Formula, Space group, Case, Functional, Remark, Result
loss of H⁺ and H2O from [Pd(C2HO4)(H2O)3]⁺ to give [Pd(C2O4)(H2O)2] in water, -, "ligand, in any protonation state: oxalate", ωB97M-V/SMD//B3LYP-D4 with 12 explicit outer waters plus a DLPNO-CCSD(T) correction found without them, the same calculation in ωB97M-V/SMD missed its lab check; the method's mean absolute error on like measurements is 1.9 log units, pKa at 25 °C -3.4
monoclinic HfO2, P21/c, "Sn on Hf's site next to Sn on Hf's site, in its lowest form at each charge", HSEsol, the supercell may bias an open shell's anisotropy; not checked against measurements, "lowest principal value of the elastic dipole (positive if it expands the crystal) (charge +1, Fermi level at the valence band top) -4.1 eV; middle principal value of the elastic dipole (positive if it expands the crystal) (charge +1, Fermi level at the valence band top) 1.3 eV; highest principal value of the elastic dipole (positive if it expands the crystal) (charge +1, Fermi level at the valence band top) 4.6 eV"
diamond-cubic Ge, Fd-3m, "C on Ge's site next to a vacancy of Ge, at the measured lattice, charge -2, spin 1, about Cs symmetry, nucleus: Ge with 4 Ge at 2.44 to 2.48 Å, 3.55 Å from the atom with the most spin", HSE06, -, net spin on the atom (in its Voronoi cell) 0.041 electrons; net s spin on the atom (in its PAW sphere) 0.004 electrons; net p spin on the atom (in its PAW sphere) 0.024 electrons
ordered In0.75Al0.25As, "P-43m, No. 215", "substitutional calcium impurity at the aluminum site, ordered alloy", r2SCAN+rVV10, -, unpaired electrons (charge 0) 1; unpaired electrons (charge -1) 0.0
cleavage of SiH3CH3* into SiH2CH3* and H* on NiSi(111) with Ni/Si termination and 1.9 preadsorbed EtCp per nm², -, surface cell area 1.54 nm², r2SCAN+rVV10//rev-vdW-DF2, not checked against measurements, reaction energy (each species adsorbed separately) -1.31 eV
gas-phase ligand exchange Pt(CH3)3Cp + Zn(C2H5)2 → Pt(C2H5)(CH3)2Cp + Zn(C2H5)(CH3), -, -, ωB97M-V//ωB97X-D3(BJ), not checked against measurements, reaction enthalpy at 298 K -22.8 kJ/mol; Gibbs energy of reaction at 100 °C and 1 bar -18.4 kJ/mol; Gibbs energy of reaction at 200 °C and 1 bar -17.8 kJ/mol; Gibbs energy of reaction at 300 °C and 1 bar -17.3 kJ/mol; Gibbs energy of reaction at 400 °C and 1 bar -16.8 kJ/mol
"Mo-segregated Ru(0001)/wz-AlN(000-1) coincidence interface, N-terminated", -, "A = 0.76 nm² per solute, coincidence lattice of 4:3 surface meshes, azimuthal rotation 30°, AlN strained by 0.5% and 0.5%", PBEsol, "the same calculation in r2SCAN missed its lab check; an idealized interface, with no sites tried inside the AlN", Rice-Wang change in the work of separation per solute atom (negative if embrittling) (solute on the Ru fracture surface) 0.44 eV
gas-phase dissociative electron attachment e⁻ + Zr(MeCp)(OMe) → Zr(MeCp)⁻ + OCH3, -, -, CCSD(T)//ωB97X-D3(BJ), not checked against measurements, thermochemical threshold energy at 0 K 4.50 eV
ZnSnO3 glass, -, "reaction Sn-O + H2O → Sn-OH + H-O of one molecule with one Sn-O bond, at the bond with the most stable TS found", r2SCAN+rVV10, "barely checked against measurements; a learned potential made the glass; probably about 0.2 eV too low, to judge by coupled cluster on molecules; the search is unsure in glasses with a metal; the molecule may have easier ways to react; the attacked bond doesn't fully break", activation barrier (from the molecule's lowest state beside the bond) 0.76 eV
amorphous indium-gallium oxide (1:5 In:Ga), -, "Ga atom (bonded to 6 O at 1.92 to 2.27 Å), quenched sample no. 7, free of defects", LAK on r2SCAN geometries, such values missed their lab check; a learned potential made the glass, quadrupole coupling C_Q of ⁷¹Ga 18.6 MHz
ruthenium impurity at the Σ5 (310)[001] symmetric tilt boundary in fcc iridium, -, 1.07 solute atoms/nm², RPBE, the same calculation in r2SCAN missed its lab check, segregation energy from its most stable site in bulk Ir (negative if bound) (most stable site) -0.06 eV
β-Si3N4(0001) with 6.0 Si-H and 6.0 NH per nm², -, "O atom (in HO2; bonded to H and O; donating an H bond to N) of reacted O2 (turned into HO2 (with H from the slab, on Si)), adsorption density 0.67 nm⁻²", PBEsol ΔSCF on r2SCAN+rVV10 geometries, "its lab check passed, but had no case like this; other products may be lower; less sure, as electrons probably drifted into a level that the hole pulls down", "core-level O 1s binding energy (from the vacuum level of the adsorbate-free surface, calibrated to one measured line) 537.41 eV"
amorphous SiO2 with 4.1 OH/nm², -, "band of the antisymmetric C-H stretch of CH2 bonded to two C (one mode per cell) at the reacting site before the step O-H* + O-Ru(EtCp)* → (O)2Ru* + EtCpH (earlier: Ru(EtCp)(dmpd) binds at O-H and loses dmpd as Hdmpd; dmpd = 2,4-dimethylpentadienyl), cell area 1.5 nm²", rev-vdW-DF2, "not checked against measurements; one small patch, and a learned potential made the glass", "infrared intensity (per cell, field normal to the surface) 0.8 km/mol"
pristine tungsten (110) substrate, -, "surface W atom (bonded to H and 10 W; level with the adsorbate-free surface's top heavy atom; one of 7 alike) beside the adsorbed product of the step SiH2* → SiH* + H* (earlier: SiH4 dissociates at its bond to H, then the fragment gives H to the face), adsorption density 0.88 nm⁻²", r2SCAN on r2SCAN+rVV10 geometries, the product may have lower forms, "Bader charge of W (ground state) 0.10 e; Bader charge of W (with the core hole, counting its charge) -0.48 e; range of the initial-state W 4f7/2 shifts over the like atoms (highest less lowest) 0.12 eV"
Zn2SiO4 glass, -, "reaction Zn-O + HF → Zn-F + H-O of one molecule with one Zn-O bond, one representative scissile bond (1.95 Å), attacked Zn centre bound to 4 O, leaving-group O bound to 1 Si and 2 Zn at 109° and 135° to the scissile bond", transition-state theory on r2SCAN+rVV10, "not checked against measurements; a learned potential made the glass; other bonds change too; the search is unsure in glasses with a metal; includes the molecule's move from another atom, where it may react more easily; rough, as the saddle's unstable mode wasn't resolved; the attacked bond doesn't fully break; a higher saddle may lie on the way; no tunnelling or back reaction", "log10 of the rate constant in s⁻¹ (once the molecule is beside the bond, 400 °C) 5.0; log10 of the rate constant in s⁻¹ (once the molecule is beside the bond, 900 °C) 8.2"
CH3N adsorbed on Al-terminated Ni2Al3(10-11), -, -, rev-vdW-DF2, -, shortest bond from adsorbate N to surface Al 1.95 Å; C-H bond length within the adsorbate 1.10 Å; C-N bond length within the adsorbate 1.49 Å
the aqueous oxidation of the Si-C bond of Si(OH)F2-CH2SiH3 (a cluster model of SiC or SiCO) by H2O2, -, "3 further explicit waters, etchant at 1 mol/L, multistep oxidation", ωB97M-V/C-PCM//B3LYP-D4, this method missed its lab check, "Gibbs energy of the reactant complex relative to the separated reactants (25 °C) 24.3 kJ/mol; Gibbs energy of the intermediate relative to the separated reactants (adduct, 25 °C) 68.0 kJ/mol; Gibbs energy of the product complex relative to the separated reactants (25 °C) -300.0 kJ/mol"
"EtSH adsorbed on hydroxylated monoclinic ZrO2(-111), with 2.3 terminal OH, 2.3 bridging OH and 2.3 H2O per nm²", -, "molecular adsorbate, areal density 0.75 nm⁻²", r2SCAN+rVV10, not checked against measurements, adsorption energy (negative if bound) -0.97 eV
H interstitial in an amorphous In-Hf mixed oxide (In:Hf = 5:1 by moles of metal), -, -, DD-PBE0, "a learned potential made the glass; not checked against measurements; leaves out levels buried in the valence band; some of its traps are shallow in r2SCAN, and may ionise in a larger cell", "standard deviation over sites of the filled Kohn-Sham defect level (charge -1, as a hydroxyl beside two trapped electrons) 0.33 eV"
GaN(0001) with three F for every four top Ga atoms, -, "ligand transfer F* + AlCl(CH3)2 → CH3* + AlFCl(CH3), which hands CH3 to a top Ga atom (originally bonded to 3 N and 3 F), 1.40 nm² surface cell", rev-vdW-DF2//r2SCAN+rVV10, not checked against measurements; the polar slab has an unscreened field, "reaction energy (from the separated reactants to the adsorbed products, before desorption) -3.92 eV; reaction energy (from the separated reactants to the separated products, in the surface's lowest form found) -1.05 eV"
HfC, "Fm-3m, No. 225", "fluorine diffusing interstitially, at the energy minimum F displaces one C atom and sits on its lattice site", PBEsol + harmonic transition-state theory on rescaled r2SCAN geometries and vibrations, "not checked against measurements; most of the impurity would be trapped at vacancies, so a measured diffusivity would be lower; reaching this path from the most stable site may cost more", log10 of the diffusivity in m²/s (100 °C) -47.1; log10 of the diffusivity in m²/s (400 °C) -29.5; log10 of the diffusivity in m²/s (800 °C) -21.4; activation energy of diffusion (Arrhenius slope at 400 °C) 2.92 eV; log10 of the diffusion prefactor D0 in m²/s (400 °C) -7.7
SiH2I adsorbed on Si-terminated CoSi2(111) precovered with 1.3 iPr-amd per nm², -, "1.49 nm² cell, iPr-amd: N,N'-diisopropylacetamidinate", optB88-vdW//rev-vdW-DF2, the same calculation in rev-vdW-DF2 missed its lab check on clean surfaces, "formation energy (against SiH4(g), HI(g) and H2(g)) -1.74 eV"
the gas-phase ion-pair formation e⁻ + Mo(CO)(PMe3) → Mo(PMe3)⁻ (as loosely held pieces) + CO⁺ + e⁻, -, -, ωB97M-V//ωB97X-D3(BJ), not checked against measurements, thermochemical threshold energy at 0 K 15.17 eV
amorphous gallium-zinc oxide (1:2 Ga:Zn), -, "O atom (bonded to 1 Ga and 3 Zn; 3.11 Å from the defect) at interstitial H (charge +1; as a hydroxyl; nearest metals Ga at 2.4 Å, Zn at 2.5 Å, Zn at 2.5 Å, Zn at 2.7 Å and Zn at 2.7 Å)", LAK on r2SCAN geometries, such values missed their lab check; a learned potential made the glass; includes a lasting rearrangement of the glass, quadrupole coupling C_Q of ¹⁷O -2.87 MHz
monoclinic Ga2O3, -, "aluminum–iron complex (Al_{Ga}–Fe_{Ga}), charge 0, spin 5/2, on the Ga site with 6 O at a mean 2.00 Å and the Ga site with 6 O at a mean 2.00 Å, about C1 symmetry, nucleus: Ga with 4 O at 1.83 to 1.86 Å, 3.3 Å from the atom with the most spin", PBEsol on HSE06 geometries, the isotropic part lacks core polarization, isotropic ⁶⁹Ga hyperfine coupling a 9.05 MHz; axial ⁶⁹Ga hyperfine coupling b (A∥ = a + 2b) 0.91 MHz
the reaction SiH2SiH2* → 2 SiH2* on Si-terminated Mo3Si(110) precovered with 5.9 O per nm², -, 1.35 nm² cell, rev-vdW-DF2, "the saddle has no imaginary mode on a rigid slab; the layer rearranges into a higher form than its reference, and a lower one may exist", Si-Si distance in the transition state (breaking bond) 3.40 Å; net Bader charge on the adsorbate in the transition state -0.15 e; zero-point correction to the forward barrier -0.01 eV
rhombohedral LaAlO3, -, substitutional platinum impurity at the lanthanum site, DD-RSH-CAM, -, emission width at 300 K (hole capture at charge -1) 0.73 eV
gaseous Re(OH)4, -, name: tetrahydroxorhenium, binary-encounter-Bethe (BEB) theory on G0W0 levels//ωB97X-D3(BJ), not checked against measurements, total electron-impact ionization cross section at 10 eV 0.275 Å²; total electron-impact ionization cross section at 12 eV 0.727 Å²; total electron-impact ionization cross section at 15 eV 2.14 Å²; total electron-impact ionization cross section at 20 eV 4.95 Å²; total electron-impact ionization cross section at 30 eV 9.03 Å²; total electron-impact ionization cross section at 50 eV 12.7 Å²
zinc-blende AlAs, -, "substitutional titanium impurity at the aluminum site, spin-polarized, total moment 1 μB at charge state 0 and 2 μB at charge state -1", HISS, -, mass-weighted displacement ΔQ between the charge states (0/-1) 1.34 amu^½ Å; largest displacement of an atom between the charge states (0/-1) 0.06 Å
the aqueous cleavage of the Si-O bond of Si(OH)3-OTi(OH)3 (a cluster model of a silicate of Ti) by acid hydrolysis with H3O⁺, -, "3 further explicit waters, etchant at 1 mol/L, associative path", PBE0-D3(BJ)/SMD//B3LYP-D4, "this method missed its lab check; the change with temperature is unreliable; the metal has fewer neighbors than in many solids, so may react far more easily than its film; the metal may hold too few waters; forms with a further bridge, which can be much lower, were left out", "log10 of the Eyring rate per bond in s⁻¹ (80 °C, 1 mol/L of etchant) 2.2; log10 of the Eyring rate per bond in s⁻¹ (160 °C, 1 mol/L of etchant) 2.2"
α-quartz GeO2, -, "hafnium–hafnium complex (Hf_{Ge}–Hf_{Ge}), charge +1, spin 1/2, about C1 symmetry, nucleus: Ge with 4 O at 1.72 to 1.75 Å, 3.68 Å from the atom with the most spin", r2SCAN on HSE06 geometries, "a lower, rearranged state exists", net spin on the atom (in its Voronoi cell) -0.001 electrons
Re, "P63/mmc, No. 194", Au impurity, PBEsol on r2SCAN geometries, the same calculation in r2SCAN missed its lab check on differences between solutes, "equilibrium activation energy of diffusion by vacancies, from its most stable site 5.15 eV"